{"formula": "m-hafnium oxide", "case": "Cu-Sc pair (Cu_i–Sc_Hf), charge +1, spin 1/2, about C1 symmetry, nucleus: Hf with 7 O at 2.04 to 2.27 Å, 3.76 Å from the atom with the most spin", "xc": "DD-PBE0 on HSE06 geometries", "remark": "hardly checked against measurements for such a metal; the isotropic part lacks core polarization", "Hf-177 isotropic HFCC [MHz]": 3.10, "axial part (A∥ − A_iso)/2 of the ¹⁷⁷Hf hyperfine tensor [MHz]": 0.74}